In4Se3S, two-dimensional crystal
functional: DFT (r2SCAN)
E_f: -0.67 eV atom⁻¹

beta-Sn3N4 [P63/m]
functional: DFT (r2SCAN)
E_f: 0.21 eV atom⁻¹

YN [P-6m2]
functional: DFT (PBE)
E_f: -1.26 eV atom⁻¹
experiment: YN (fcc, Fm-3m): formation enthalpy -71.5 kcal/mol (298 K)

CuSbC2O6 [R-3, rhombohedral]
functional: SevenNet-0 (machine-learned potential)
E_f: -1.15 eV atom⁻¹